## rutile TiO2 [P42/mnm], interstitial H next to interstitial H, charge +1, spin 1/2, about C1 symmetry, nucleus: Ti with 6 O at 1.99 to 2.04 Å, with the most spin
HSE06 results
remark: hardly checked against measurements for such a metal; this charge is never the stable one; the orbital term is left out, and may be large
⁴⁷Ti anisotropic hyperfine coupling b (A∥ = a + 2b): 13.2 MHz

## monoclinic HfO2 [P21/c], interstitial Ti, charge -1, spin 1/2, about C1 symmetry, nucleus: Ti with 6 O at 2.05 to 2.64 Å and 3 Hf at 2.51 to 2.79 Å, part of the defect and with the most spin
HSE06 results
remark: transition-metal guests' couplings missed their lab check; the orbital term is left out, and may be large
⁴⁷Ti anisotropic hyperfine coupling b (A∥ = a + 2b): -10.6 MHz